{"formula": "tetragonal TiNbMoRu₄Ag", "sg": "P4/mmm, no. 123", "case": "1 + 1 superlattice", "xc": "MS-PBEl", "cell volume per atom [Å³/atom]": 15.1}
{"formula": "monoclinic Sr₂CaMgCd₂Sb₂As₂", "sg": "Cm, no. 8", "xc": "DFT-PBEsol", "harmonic average of the effective mass of holes over crystal directions [mₑ]": 0.146}